(100) Ti₂CoGe₂ surface (P4/mbm), 12.1 Å film / r2SCAN meta-GGA / average nearest-neighbour interatomic distance: 2.415 Å / film thickness measured between the outermost atomic centers: 11.49 Å / shortest interatomic distance: 2.277 Å
CdHg2Zn2Te5 (I-4m2), (100) surface, 8.9 Å film / HSE06 hybrid DFT / average nearest-neighbour interatomic distance: 2.691 Å / film thickness measured between the outermost atomic centers: 7.338 Å / shortest interatomic distance: 2.608 Å